| crystal | case | method | remark | quadrupole coupling C_Q of ¹¹⁵In [MHz] |
|---|---|---|---|---|
| amorphous In-Zn oxide (In:Zn = 1:1) | In atom (bonded to 6 O; 2.90 Å from the defect) at interstitial H (charge -1; as H on metal; nearest metals In at 1.8 Å, In at 2.0 Å, In at 2.9 Å, In at 2.9 Å and In at 3.0 Å) | LAK on r²SCAN geometries | such values missed their lab check, which had only other elements; a learned potential made the glass; usually not the lowest form at this charge | 115 |